DFT results

## CoTi4Se8 [C2/m]
r2SCAN results
ρ_calc: 5.51 g/cm^3
signed distance to the hull of all other phases (positive above): -2 meV atom⁻¹
energy of cohesion: 4.56 eV atom⁻¹
electronic DOS g(EF): 0.35 per eV per atom

## Zr2SiAsTe2 [P-4m2]
r2SCAN+rVV10 results
ρ_calc: 6.40 g/cm^3
signed distance to the hull of all other phases (positive above): 16 meV atom⁻¹
energy of cohesion: 5.10 eV atom⁻¹
electronic DOS g(EF): 0.23 per eV per atom